Calculated properties

[r2SCAN+rVV10 with HSE06 band edges] CaI2 on phosphorene: electron barrier from the lower sheet into the upper = 1.38 eV
[r2SCAN+rVV10 with HSE06 band edges] vertical PbO/SnS heterostructure of monolayers: electron barrier from the lower sheet into the upper = 0.997 eV
[r2SCAN+rVV10 with HSE06 band edges] vertical InOBr/TiNBr heterostructure of monolayers: electron barrier from the lower sheet into the upper = 1.03 eV
[r2SCAN+rVV10 with HSE06 band edges] MoTeSe on MoS2: electron barrier from the lower sheet into the upper = -0.0212 eV
[r2SCAN+rVV10 with HSE06 band edges] SnSe on MoS2: electron barrier from the lower sheet into the upper = 0.809 eV
[r2SCAN+rVV10 with HSE06 band edges] vertical PbO/phosphorene heterostructure of monolayers: electron barrier from the lower sheet into the upper = 1.81 eV
[r2SCAN+rVV10 with HSE06 band edges] vertical Mo₀.₂₅W₀.₇₅Se₂/WSTe heterostructure of monolayers: electron barrier from the lower sheet into the upper = -0.560 eV
[r2SCAN+rVV10 with HSE06 band edges] vertical PtS₂/HfNCl heterostructure of monolayers: electron barrier from the lower sheet into the upper = -0.178 eV
[r2SCAN+rVV10 with HSE06 band edges] vertical In2Se3-tet/WS₂ heterostructure of monolayers: electron barrier from the lower sheet into the upper = -0.173 eV
[r2SCAN+rVV10 with HSE06 band edges] vertical SnSe₂/In2Se3-oct heterostructure of monolayers: electron barrier from the lower sheet into the upper = 0.321 eV
[r2SCAN+rVV10 with HSE06 band edges] vertical MoSe₂/TiNBr heterostructure of monolayers (remark: unreliable, as it has next to no gap): electron barrier from the lower sheet into the upper = 1.54 eV
[r2SCAN+rVV10 with HSE06 band edges] vertical BiOCl/PtTe₂ heterostructure of monolayers (remark: unreliable, as it has next to no gap): electron barrier from the lower sheet into the upper = -0.735 eV
[r2SCAN+rVV10 with HSE06 band edges] WS2 on GeI2: electron barrier from the lower sheet into the upper = -0.210 eV
[r2SCAN+rVV10 with HSE06 band edges] BiOCl on GeH: electron barrier from the lower sheet into the upper = -1.50 eV
[r2SCAN+rVV10 with HSE06 band edges] vertical MoTeSe/MgAl₂Se₄ heterostructure of monolayers: electron barrier from the lower sheet into the upper = -0.865 eV
[r2SCAN+rVV10 with HSE06 band edges] SnSe2 on MoO3 (remark: unreliable, as it has next to no gap): electron barrier from the lower sheet into the upper = 0.830 eV